DFT results

Ru-Co compound RuCo6 in R-3, (10-11) surface, 4.1-Å-thick slab; PBEsol+DMFT; largest persistent d-electron local moment in the paramagnet 1.532 μB; largest instantaneous d-shell magnetic moment 1.862 μB; QP mass enhancement 3.499
W2Cr in I4/mmm, (110) surface, 10.8 Å film; PBEsol; density of states N(E) averaged over approximately E_F ± 0.2 eV 0.804 states/eV per atom
(010) ZnCd2S2Te surface in Imm2, 8.4-Å-thick slab; r2SCAN; theoretical VBM–CBM gap 1.31 eV
(110) Pb4MgS4Se surface in C2/m, 11.6-Å-thick slab; HSE06; surface energy per unit area 0.35 J m-2
Ca5MgTe6 (calcium magnesium telluride) in C2/m; r2SCAN+D3(BJ) (remark: doubtful); electron effective mass 0.38 m₀
HfB2 (hafnium boride) in P-3m1, S_B, 1 out of 36; r2SCAN; density of states N(E) averaged over approximately E_F ± 0.4 eV 0.169 states/eV per atom
MgCa2PAs in Cmc21; PET-MAD-S 1.6 (machine-learned potential); formation energy per atom -1.26 eV atom⁻¹
CdZn4SeTe4 in Cm, neutral Te vacancy (site 4 of 4), 30-atom cell, from the pure elements; PBEsol; formation energy 3.10 eV
Y6RuIn2 in P31m, Ge substituting for In, 1 in 6; r2SCAN; density of states N(E) averaged over approximately E_F ± 0.4 eV 0.970 states/eV per atom
Fe3CoNi12 in P4/mmm; PBEsol; c13 181.8 GPa; c33 320.1 GPa; c44 151.6 GPa; highest spin magnetic moment among all atomic sites 2.861 μB; Poisson's ratio from the Hill-averaged bulk and shear moduli 0.291
Sn2Sb2Se5 in P-3m1, S_Se (next to 3 Sb), 5% S doping; HSE06; theoretical largest gap near E_F 0.439 eV; theoretical energy gap between occupied and unoccupied states 0.439 eV
(11-20) GaHf4GeC2 surface in P-6m2, 4.9-Å-thick slab; MACE-MPA-0 (machine-learned potential); surface energy per unit area 2.02 J m-2
IrCo2 in C2/m; PBEsol; minimum nearest-neighbour distance 2.457 angstrom
K2AgAuS2 (potassium silver gold sulfide) in C2/m; r2SCAN+D4; formation energy per atom -0.85 eV atom⁻¹
ZnPbSeTe in P3m1, atomically thin sheet, thickness 1 layer; PET-OMat-S+D3(BJ) (machine-learned potential); formation energy per atom -0.16 eV atom⁻¹
Mg2HfTiN4 (magnesium hafnium titanium nitride) in P2/m; HSE06; theoretical largest gap near E_F 1.586 eV; theoretical energy gap between occupied and unoccupied states 1.586 eV
W-Pt-Ni compound WPt2Ni, (100) surface slab, approximately 10 Å in thickness, {110}-oriented in the parent tetragonal frame, cobalt in place of the outermost nickel; HSE06; density of states N(E) averaged over approximately E_F ± 0.2 eV 0.421 states/eV per atom; spin polarisation near the Fermi level -7.95 %; highest spin magnetic moment among all atomic sites 2.043 μB
Rh-Cu-Zn-Ga compound Rh4CuZnGa2 in P4/mmm, neutral Zn_Rh, 32-atom supercell; BEEF-vdW; density of states N(E) averaged over approximately E_F ± 0.4 eV 0.491 states/eV per atom
V3Mo3Sb2 (vanadium molybdenum antimonide) in R32, (10-10) surface, 6.1-Å-thick slab; r2SCAN; electron work function 4.10 eV
YAg2In in Fm-3m, (110) surface, 9.7 Å film; PET-OMat-S (machine-learned potential); surface energy per unit area 0.91 J m-2
Ni3C (nickel carbide) in R-3c, Re_Ni, 1 out of 24; r2SCAN; lattice parameter a 4.569 angstrom; lattice parameter c 12.90 angstrom; ⟨d_NN⟩ (dopant site, 2-fold coordination) 1.964 angstrom; change in cell volume per atom 1.649 %
Nb-Pd compound NbPd2 in Immm, In_Pd, 1 out of 18; OFR2; density of states N(E) averaged over approximately E_F ± 0.4 eV 0.605 states/eV per atom
Sr-Pd-Zn compound Sr4PdZn3 in Pmm2, Ga_Zn (site 3 of 3), 1 out of 12; SevenNet-l3i5 (machine-learned potential); substitution energy E_sub -0.44 eV
Li-Ag-Zn compound LiAg4Zn4 in I4/mmm; r2SCAN; cell volume per atom 15.3 Å³ per atom